Simulation summary

Calculations on SbTe3 (R-3m) with r2SCAN+rVV10 yield a ρ_calc of 6.31 g/cc, an energy above the convex hull of competing phases of 24 meV/atom and an energy of cohesion of 2.61 eV/atom.

Calculations on F2O3ScTa (Pc) with HSE06 yield a calculated Eg of 4.4 eV.

Calculations on CsBr2Cl (caesium dibromochloride) (Pmn21) with HSE06 yield a calculated Eg of 3.5 eV.

With Boltzmann equation in r2SCAN+U, we obtain for Ca2CoNbO6 (R-3) (temperature: 300) an average lattice thermal conductivity at room temperature from the Boltzmann transport equation with r2SCAN+U of 2.93 W/(m·K), a κ_lat along the lowest-conductivity axis (T = 300 K, BTE, r²SCAN+U) of 2.76 W/(m·K) and a lattice thermal conductivity anisotropy κ_max/κ_min at room temperature (r2SCAN+U, BTE) of 1.09.